DFT results

A Ga atom (bonded to 4 O; 3.60 Å from the defect) at interstitial H (charge -1; as a hydroxyl; nearest metals Ga at 2.4 Å, In at 2.7 Å, Ga at 2.7 Å, In at 2.9 Å and Ga at 3.2 Å) in amorphous InGaZnO4 (cooled at 3 K/ps) was studied in r2SCAN (remark: not checked against measurements; a learned potential made the glass; it may ionize in a larger cell; metals trap two of the electrons, and in HSE06 such forms are almost never as stable as charge +1; without the cell's charged background, about 0.2 eV higher per unit of positive charge; with the core hole its sign may differ), where its initial-state Ga 1s binding energy relative to the average for gallium in the defect-free film equals -0.19 eV and its defect-induced initial-state shift in the Ga 1s binding energy of the same atom equals -0.04 eV.